DFT results

crystal, space group, case, functional, result
Mg2FeO4, I41/amd, "Co substituting for Mg, 1 in 8", LDA+U, "near-Fermi-level density of states (DOS, window half-width ≈ 0.4 eV) 0.350 states/eV per atom; spin polarization near the Fermi level 89.70 %; total spin moment per cell 19 μB; maximum site-projected spin moment 4.136 μB"
Hf15PdN16, Fmm2, -, vdW-DF, "near-Fermi-level density of states (DOS, window half-width ≈ 0.4 eV) 0.286 states/eV per atom"
(001) B3FeMn surface, "Cmcm, no. 63", 5.9 Å slab, r²SCAN+rVV10, "near-Fermi-level density of states (DOS, window half-width ≈ 0.2 eV) 0.311 states/eV per atom; spin polarization near the Fermi level -33.09 %; maximum site-projected spin moment 2.949 μB"
MnFePtNi9, Amm2, -, LDA, magnetic moment 0.93 μB per atom
TiGe, -, "(001) film, about 9 Å thick", PBEsol, workfunction 3.99 eV
CoMg, "Fd-3m, no. 227", -, HSE06, "near-Fermi-level density of states (DOS, window half-width ≈ 0.4 eV) 0.434 states/eV per atom; spin polarization near the Fermi level -38.52 %; maximum site-projected spin moment 2.289 μB"
NaLiBe2As2, P-3m1, "(11-20) surface, 7.6 Å film", PBEsol, ionisation energy 4.52 eV
Co4FeGa3, "P4/mmm, no. 123", "neutral Co vacancy (V(Co)) (14-fold site), 32-atom supercell", PBEsol, "near-Fermi-level density of states (DOS, window half-width ≈ 0.4 eV) 0.575 states/eV per atom; spin polarization near the Fermi level -11.35 %; maximum site-projected spin moment 2.815 μB"